Simulation summary

Calculations on a surface Hf atom (bonded to 6 O, and to F of the adsorbate; 0.8 Å below the adsorbate-free surface's top heavy atom) beside intact adsorbed MoF6 on bare monoclinic HfO2(-111) (coverage 0.76 per nm²) with r²SCAN ΔSCF on r²SCAN+rVV10 geometries (remark: its lab check passed, but had no case like this; at best metastable, as a reacted form is lower; less sure for a transition metal in a compound) yield a Hf 4f7/2 binding energy shift relative to the substrate peak of -0.05 eV, an initial-state term of ΔEB(Hf 4f7/2) relative to the substrate line of -0.24 eV and a final-state (screening) contribution to the Hf 4f7/2 binding energy shift from the substrate line of 0.19 eV.